First-principles data

crystal; space group; theory; net magnetization [μB/atom]
TlSe-type TlInTe₂; -; DFT (r2SCAN); 0.0
Li₂Mg; C2/m, no. 12; r2SCAN+rVV10; 0.0
ordered In₀.₅Ga₁.₅O₃; Cm, no. 8; DFT (r2SCAN); 0.0
BaBiHf₇O₁₆; P1, no. 1; r2SCAN0; 0.0